When D022 VPd₃(100) (I4/mmm) (7.6 Å thick film) is calculated with BLYP (remark: not the ground state; doubtful), the surface energy γ is 1.32 J m⁻².